Computed values

r2SCAN on r2SCAN+rVV10 geometries gives a slab model of the tetragonal ZrO2 (101) surface (P42/nmc, free-standing, 6 cation layers) (indexed on a 3.6 × 3.6 × 5.2 Å cell, bare, doped with 1 Sn for Zr per 45 Å² cell, dopants in the second cation layer) (remark: not checked against measurements) a solution energy (taking up rutile SnO2 and giving off monoclinic ZrO2) of 0.418 eV per Sn and a change on doping in the vacuum-level step (face near the dopants minus far face) of 0.02 eV.